Simulation summary

According to rev-vdW-DF2, trigonal Mo1 S3 Se1 W1 (P3m1, #156) has a computed widest gap in the density of states around EF of 0.841 eV and a computed occupied-unoccupied gap of 0.841 eV.